Calculated properties

Cu3Si2(0001) in R-3m, 9.8 Å film
functional: AM05
work function: 4.96 eV

CrPd8(110) in I4/mmm, 11.6 Å film
functional: HSE03
remark: not the ground state
magnetic moment: 0.24 μB/atom

Sn4S6SeTe in P3m1, Al substituting for Sn (site 4 of 4), 1 in 16
functional: rVV10
remark: doubtful
substitution energy: -1.00 eV

RbK2TeH in P4/mmm
functional: PET-OMat-S (machine-learned potential)
formation energy: -0.69 eV/atom

Hf7TiMo6 in Pm
functional: PET-MAD-S 1.6 (machine-learned potential)
volume: 18.1 Å³/atom

La12Pd25PtZn8 in Pm-3m
functional: vdW-DF-cx
density of states within about 0.4 eV of the Fermi level: 0.395 states/eV per atom

DyAl3 in Pm-3m
functional: PBEsol+U
density of states within about 0.2 eV of the Fermi level: 1.555 states/eV per atom
mean Fermi velocity: 1.788 10⁵ m/s
spin polarisation near the Fermi level: -81.06 %
largest spin moment on one atom: 4.562 μB

Fe4Al3Si in P4/mmm
functional: LDA
density of states within about 0.2 eV of the Fermi level: 1.013 states/eV per atom
spin polarisation near the Fermi level: -32.86 %
largest spin moment on one atom: 0.671 μB

In2Si2O7 in C2/m, iron substituting for silicon, 1 in 8
functional: PBEsol
calculated gap between filled and empty levels: 0.750 eV

CoMg8 in P-62m
functional: PET-OMat-S (machine-learned potential)
bulk modulus: 36 GPa

Ta3Nb in P4/mmm, neutral Ta vacancy (next to 8 Ta), 32-atom cell
functional: PBEsol
density of states within about 0.4 eV of the Fermi level: 1.248 states/eV per atom

Pb5Se2Te3 in I4/mmm
functional: HSE06
calculated smallest direct gap: 0.859 eV

Ta4Nb3(0001) in R-3m, 19.8 Å film
functional: PBEsol
surface energy: 2.91 J/m2

Ta4V4GaGe3 in P2/m
functional: PET-OMat-S (machine-learned potential)
shear modulus (Hill average): 82.74 GPa
Young's modulus (Hill average): 215.9 GPa
highest zone-centre vibration of the computed cell: 403.2 cm⁻¹
energy of mixing from TaVGa and TaVGe in the Imma structure: -5.248 meV/atom
Poisson's ratio (Hill average): 0.304
longitudinal speed of sound in a polycrystal: 5.182 km/s

Mg2HfTiP3N in C2/m
functional: r2SCAN
density of states within about 0.4 eV of the Fermi level: 0.153 states/eV per atom

Mg3Rh2Zn4 in C2/m, (100) surface, 8.3 Å film
functional: r2SCAN
work function: 3.78 eV

Sr3CaGe2O8 in Amm2
functional: MACE-MPA-0 (machine-learned potential)
shear modulus (Hill average): 65.50 GPa
Young's modulus (Hill average): 166.6 GPa
highest zone-centre vibration of the computed cell: 721.4 cm⁻¹
energy of mixing from Ca2GeO4 and Sr2GeO4 in the I4/mmm structure: 8.461 meV/atom
Poisson's ratio (Hill average): 0.272
longitudinal speed of sound in a polycrystal: 6.339 km/s

ZnGa2SiAs4 in I-42m, In substituting for Ga, 1 in 10
functional: r2SCAN
lattice constant a: 5.659 Å
lattice constant c: 11.17 Å
mean distance from the doped site to its 4 nearest neighbours: 2.598 Å
change in volume per atom: 1.171 %

Pb2SSe in Cmmm
functional: LAK
remark: doubtful: it includes the strain energy of another functional's geometry
formation energy: -0.73 eV/atom

Hf2TiCrN4 in I-4m2, iron substituting for chromium, 1 in 4
functional: r2SCAN
remark: doubtful
substitution energy: 0.73 eV

NbMo5 in C2/m
functional: HSE06
density of states within about 0.2 eV of the Fermi level: 0.413 states/eV per atom

CaYAgAl in F-43m
functional: PET-OMat-S (machine-learned potential)
shear modulus (Hill average): 24.97 GPa
Young's modulus (Hill average): 64.43 GPa
elastic constant C11: 67.87 GPa
elastic constant C12: 42.89 GPa
elastic constant C44: 39.58 GPa
Poisson's ratio (Hill average): 0.290

UCoO4 in Imma, Cr substituting for Co, 1 in 4
functional: r2SCAN
substitution energy: -2.34 eV

La3Pd2CuIn3(10-10) in P-62m, 6.6 Å film
functional: r2SCAN
surface energy: 1.13 J/m2

monoclinic Na3FeF6, neutral hydrogen interstitial defect, 40-atom cell, from the pure elements
functional: HSE06
remark: doubtful: it includes the strain energy of another functional's geometry
formation energy: 1.10 eV

Fe2CoPdNi2, (100) film, about 11 Å thick (on the ordered crystal's own axes), with Mn for the outermost Ni
functional: HSE06
work function: 3.68 eV

Ag4Zn4In3Ga in P3m1
functional: r2SCAN
formation energy: 0.07 eV/atom

ZrPd6Au2 in C2/m, (100) surface, 12.6 Å film
functional: PBEsol
work function: 4.93 eV

Sc5Ir4In in P4/mmm
functional: r2SCAN
lattice constant a: 3.135 Å
lattice constant c: 18.34 Å
density: 10.21 g/cm³
mean distance to the nearest neighbour: 2.805 Å
shortest distance between two atoms: 2.758 Å

Au7Ag2In2 in C2/m, neutral vacant gold site (11-fold site), 33-atom cell, from the pure elements
functional: PET-OMat-S (machine-learned potential)
formation energy: 0.52 eV

Rb2TiCl4Br2(100) in I4/mmm, 10.7 Å film
functional: LDA
ionization potential: 6.85 eV

SrNiCuSi(11-20) in P-6m2, 4.0 Å film
functional: GAM
remark: doubtful: it includes the strain energy of another functional's geometry
surface energy: 0.98 J/m2